First-principles data

Q: What does HSE06 give for N replacing O near the interface of an amorphous SiO2 layer on amorphous InGaZnO4 (3.0 Å into the amorphous InGaZnO4 from interface 1) (remark: one site in one model; a metastable level; the glass itself may hold the carrier; this method missed its lab check)?
A: The (0/-1) charge transition level above the VBM of amorphous InGaZnO4 is 1.75 eV.

Q: What does HISS give for interstitial-type O defect near the boundary of non-crystalline HfO2 on non-crystalline InGaZnO4 (3.2 Å into the amorphous HfO2 from interface 2, bonded to 1 Hf + 1 O at charge +2, bonded to 1 Ga + 2 In + 1 Zn at charge -2) (remark: one site in one model; a metastable level in HSE06; not converged with the cell's size; its depth differs with its charge; the same calculation in HSE06 missed its lab check)?
A: The (+2/+1) charge transition level above the VBM of amorphous InGaZnO4 is 2.13 eV.

Q: What does TASK give for N-decorated O vacancy near the interface of amorphous Al2O3 on amorphous InGaZnO4 (0.4 Å into the amorphous Al2O3 from interface 2) (remark: one site in one model; the glass itself may hold the carrier; includes a wider rearrangement of the stack; an unsure charge correction; the same calculation in HSE06 missed its lab check)?
A: The (+5/+4) charge transition level above the VBM of amorphous InGaZnO4 is 0.38 eV.